{"compound": "clean Ru(0001) vs. SiOCH modelled as methylated a-SiO₂ with 2.8 Si-CH₃/nm² and 1.4 OH/nm²", "system": "initial uptake of tricarbonyl(trimethylenemethane)ruthenium after the inhibitor butylamine (100 Pa; a full layer wherever it stays), precursor at 10 Pa", "method": "transition-state theory on r²SCAN+rVV10 (no better than guessing on published processes)", "remark": "this method missed its lab check on sticking probabilities; first steps on ideal surfaces, not a film's selectivity; one patch of a glass that a learned potential made; the slab may have a lower form; this approach missed its lab check on selectivity; uptake on Ru(0001) is rough; uptake on SiOCH may be too low", "log10 of the Ru(0001)/SiOCH uptake rate ratio at 150 °C": 9.8}